{"formula": "bare Rh(111)", "case": "surface Rh atom (bonded to 9 Rh, and to Al of the adsorbate; level with the adsorbate-free surface's top heavy atom) beside reacted AlMe2Cl (split into CH3AlCl (on Rh) and CH3 (on Rh)), coverage 1.01 per nm²", "xc": "PBEsol ΔSCF on r²SCAN+rVV10 geometries", "remark": "its lab check passed, but had no case like this; other products may be lower", "core-level Rh 3d5/2 binding energy (from the Fermi level, calibrated to one measured line) [eV]": 306.83, "core-level Rh 3d5/2 binding-energy shift (relative to the substrate's own line) [eV]": -0.39}